Q: What does TPSS give for NiSi2 [Fm-3m]?
A: The electronic density of states near the Fermi level (within about 0.2 eV) is 0.305 states/eV per atom and the mean Fermi speed is 6.484 10⁵ m/s.

Q: What does rVV10 give for TiPtS2Se2 [P-3m1] (at 4.5 GPa)?
A: The electronic density of states near the Fermi level (within about 0.2 eV) is 0.244 states/eV per atom.

Q: What does SCAN give for Al3 In1 N1 Sb3 [R3m, No. 160]?
A: The electronic density of states near the Fermi level (within about 0.2 eV) is 0.306 states/eV per atom.

Task: estimate the MS-B86bl result for B4 Lu1 Y3 [Cm, No. 8] (+1.6% biaxial strain in the (001) plane, other dimensions held).
Answer: electronic density of states near the Fermi level (within about 0.2 eV) 0.627 states/eV per atom, energy relative to the unstrained structure 6.098 meV/atom and mean in-plane stress σ∥ (positive = tensile) 3.406 GPa